Computed values

crystal	case	theory	remark	result
SiO2(101) surface (α-cristobalite) bearing 4.9 OH/nm² as single silanols	reaction O-Si(nPr)(OMe)2* + H2O → O-Si(nPr)(OH)(OMe)* + MeOH (co-reactant's ligand exchange; following O-H* + Si(nPr)(OMe)3 → O-Si(nPr)(OMe)2* + MeOH; the grafted Si is bonded to one O of the surface), 1.63 nm² cell	r²SCAN+rVV10	-	zero-point correction to the activation barrier (from the adsorbed state) -0.11 eV; zero-point correction to the transition-state energy (relative to the separated reactants) 0.02 eV; zero-point correction to the adsorption energy before reaction 0.13 eV; zero-point correction to the reaction energy (from the separated reactants to the separated products) 0.04 eV
Si(100)-(2×1)-H with singly H-terminated dimer atoms	reaction Si-H* + Zr(NMe2)4 → Si-Zr(NMe2)3* + HNMe2 (ligand exchange on a hydrogen-ended surface), 1.18 nm² cell	r²SCAN+rVV10	-	zero-point correction to the activation barrier (from the adsorbed state) -0.03 eV; zero-point correction to the transition-state energy (relative to the separated reactants) -0.02 eV; zero-point correction to the adsorption energy before reaction 0.01 eV; zero-point correction to the reaction energy (from the separated reactants to the separated products) 0.11 eV
H-terminated Si0.5Ge0.5(100)-(2×1) with one H per dimer atom	etch step (*Ge)2(*GeH)SiF + HF(g) → (*Ge)(*GeH)SiF2 + *GeH (HF breaking the Si-Ge back bond), at the Si that starts bonded to F at 1.61, Ge at 2.38, Ge at 2.39 and Ge at 2.45 Å, whose 2.39 Å bond breaks, 1.22 nm² cell	r²SCAN+rVV10	one random arrangement of the alloy	zero-point correction to the activation barrier (from the adsorbed state) -0.10 eV; zero-point correction to the transition-state energy (relative to the separated reactants) -0.04 eV; zero-point correction to the adsorption energy before reaction 0.06 eV; zero-point correction to the reaction energy (from the separated reactants to the product) 0.01 eV